DFT results

1. Hg$_{2}$AsI in R3m: LDA average DOS within approximately ±0.2 eV of the Fermi level 0.099 states/eV per atom
2. AlN(110) surface in Fm-3m, 10.0 Å film: BLYP (remark: doubtful: it includes the strain energy of another functional's geometry) surface energy σ 2.65 J/m2
3. Ta$_{2}$O$_{5}$(010) surface in Cmmm, 19.5 Å film: HSE06@PBE computed energy band gap 2.83 eV [experiment: Ta2O5 (phase not stated): band gap = 4.0 eV (n-type)]
4. In$_{4}$AlGaAs$_{6}$(010) surface in Cm, 6.3 Å film: r²SCAN mean NN distance 2.540 angstrom, slab thickness d between the centres of the outermost atoms 4.525 angstrom, shortest interatomic distance 2.501 angstrom